DFT results

[vdW-DF2] Ge2Si(100) surface (space group I-4m2), d_slab = 6.0 Å, hydrogen termination (remark: doubtful: it includes the strain energy of another functional's geometry): surface formation energy with respect to the bulk and H2 molecules = 0.199 J m-2
[DFT-PBEsol] C (space group Fd-3m), (111) surface, 4.1 Å film, hydrogen-capped (remark: doubtful: it includes the strain energy of another functional's geometry): surface formation energy with respect to the bulk and H2 molecules = -0.935 J m-2
[RPBE] diamond-cubic germanium(110) surface, d_slab = 10.1 Å, hydrogen termination: surface formation energy with respect to the bulk and H2 molecules = 0.360 J m-2
[DFT (LDA)] GeSi5 (space group Imm2), (100) surface, 3.9 Å film, hydrogen-capped (remark: doubtful: it includes the strain energy of another functional's geometry): surface formation energy with respect to the bulk and H2 molecules = 0.129 J m-2
[DFT-PBE] GeSi3Sn2(010) surface (space group Cm), d_slab = 4.1 Å, hydrogen termination: surface formation energy with respect to the bulk and H2 molecules = 0.206 J m-2
[DFT-PBE] GeSi(11-20) surface (space group P3m1), d_slab = 4.0 Å, hydrogen termination: surface formation energy with respect to the bulk and H2 molecules = 0.207 J m-2
[PET-OMAD-S (machine-learned potential)] Ge3Si2Sn(100) surface (space group Pmn21), d_slab = 8.1 Å, hydrogen termination: surface formation energy with respect to the bulk and H2 molecules = 0.246 J m-2
[MACE-MPA-0 (machine-learned potential)] Ge2SiSn(001) surface (space group C2/m), d_slab = 14.2 Å, hydrogen termination: surface formation energy with respect to the bulk and H2 molecules = 0.358 J m-2
[BLYP] Si2Sn(010) surface (space group Imm2), d_slab = 18.4 Å, hydrogen termination: surface formation energy with respect to the bulk and H2 molecules = 0.116 J m-2
[r2SCAN+rVV10] Ge3Sn(11-20) surface (space group R3m), d_slab = 4.2 Å, hydrogen termination (remark: doubtful: it includes the strain energy of another functional's geometry): surface formation energy with respect to the bulk and H2 molecules = 0.426 J m-2
[DFT-PBEsol] hexagonal diamond tin(0001) surface (space group P63/mmc), d_slab = 3.8 Å, hydrogen termination: surface formation energy with respect to the bulk and H2 molecules = 0.336 J m-2
[DFT-PBE] Ge7Si (space group C2/m), (001) surface, 8.0 Å film, hydrogen-capped: surface formation energy with respect to the bulk and H2 molecules = 0.352 J m-2